We ran transition-state theory on optB88-vdW//r2SCAN+rVV10 (no better than guessing on published processes) on the initial uptake of Mo(C6H6)2 with no inhibitor on natively oxidized Cu (modeled by Cu2O(100), 5.6 μ-OH/nm²) vs amorphous SiO2 (4.1 OH/nm²) (precursor pressure at the surface 10 Pa) (remark: r2SCAN+rVV10 missed its lab check on sticking probabilities; first steps on ideal surfaces, not a film's selectivity; one patch of a glass that a learned potential made; the limits are for a further step that takes 1 s or no time; the slab has a lower form; this approach missed its lab check on selectivity; uptake on SiO2 may be too low; uptake on oxidised Cu may be too low) and found that its lower bound on log10 of the oxidized Cu:SiO2 uptake-rate ratio at 150 °C is -11.3, its lower bound on log10 of the oxidized Cu:SiO2 uptake-rate ratio at 250 °C is -9.3, its lower bound on log10 of the oxidized Cu:SiO2 uptake-rate ratio at 350 °C is -7.7, its upper bound on log10(rox-Cu/r_SiO2) at 150 °C is -6.9, its upper bound on log10(rox-Cu/r_SiO2) at 250 °C is -3.6 and its upper bound on log10(rox-Cu/r_SiO2) at 350 °C is -0.6.